amorphous Ga-Zn oxide (Ga:Zn = 1:1), O atom (bonded to 2 Ga and 1 Zn; 2.53 Å from the defect) at an O vacancy holding two H (charge 0; as two H on metals; the missing O was bonded to 2 Ga and 2 Zn; nearest metals Ga at 1.9 Å, Zn at 2.3 Å, Zn at 2.7 Å, Zn at 3.0 Å and Ga at 3.0 Å) by r2SCAN (remark: such values missed their lab check; a learned potential made the glass) → quadrupole coupling C_Q of ¹⁷O 4.61 MHz, field-gradient asymmetry η 0.66
oxygen vacancy (V_O) in the vicinity of the β-Ga2O3(-201)/amorphous Al2O3 interface, 1.0 Å into the amorphous Al2O3 from interface 2, total charge +1, reaction: H in the O vacancy → the vacancy + H on a nearby anion by r²SCAN + harmonic transition-state theory (remark: one path at one site in one model; only H's modes are counted, with one too many at the saddle; no tunnelling; not checked against measurements) → kinetic isotope effect on the forward rate, hydrogen over deuterium (at 125 °C) 1.0, kinetic isotope effect on the forward rate, hydrogen over deuterium (at 400 °C) 1.0